{"compound": "Ti2MnMgO6", "space_group": "R3", "method": "HSE06 hybrid DFT", "Young's modulus calculated with HSE06 [GPa]": 214, "shear modulus [GPa]": 82.3, "B (HSE06) [GPa]": 178}
{"compound": "Al4Fe2O9", "space_group": "P-3c1", "method": "HSE06 hybrid DFT", "Young's modulus calculated with HSE06 [GPa]": 335, "shear modulus [GPa]": 131.7, "B [GPa]": 245, "lowest shear modulus over all planes and directions [GPa]": 106.1}
{"compound": "Ga5AgS8", "space_group": "P-42m", "method": "HSE06 hybrid DFT", "Young's modulus calculated with HSE06 [GPa]": 59, "shear modulus [GPa]": 23, "B [GPa]": 41, "lowest shear modulus over all planes and directions [GPa]": 13.0, "minimum of the anisotropic Poisson's ratio": -0.046}
{"compound": "SnSr2", "space_group": "Pnma", "method": "HSE06 hybrid DFT", "Young's modulus calculated with HSE06 [GPa]": 40, "shear modulus [GPa]": 15.8, "B (HSE06) [GPa]": 26, "Poisson ratio of the polycrystal": 0.248}
{"compound": "P4ON6", "space_group": "Pnnm", "method": "HSE06 hybrid DFT", "Young's modulus calculated with HSE06 [GPa]": 201, "shear modulus (HSE06) [GPa]": 77, "B (HSE06) [GPa]": 170, "specific modulus [GPa cm³/g]": 77.6}
{"compound": "V2GdO4", "space_group": "I41/amd", "method": "HSE06 hybrid DFT", "Young's modulus calculated with HSE06 [GPa]": 188, "shear modulus (HSE06) [GPa]": 72, "B [GPa]": 165.1}
{"compound": "Sn3Ti2O10", "space_group": "Cmm2", "method": "HSE06 hybrid DFT", "Young's modulus calculated with HSE06 [GPa]": 281, "shear modulus [GPa]": 108.9, "B (HSE06) [GPa]": 224, "Poisson ratio of the polycrystal": 0.291}
{"compound": "AlMgLa3SrO8", "space_group": "Amm2", "method": "HSE06 hybrid DFT", "Young's modulus calculated with HSE06 [GPa]": 227, "shear modulus [GPa]": 90.3, "B [GPa]": 153}